DFT (r2SCAN) run on ZrCu2P2 (zirconium copper phosphide) (P-3m1, #164) finished: critical temperature for superconductivity with Coulomb parameter μ* = 0.10 = 0.00 K, critical temperature for superconductivity with Coulomb parameter μ* = 0.16 = 0.00 K
DFT (r2SCAN) run on Mg2TiSnO6 (magnesium titanium tin oxide) (R3, #146) finished: wavenumber of the highest-lying longitudinal polar phonon = 772 cm^-1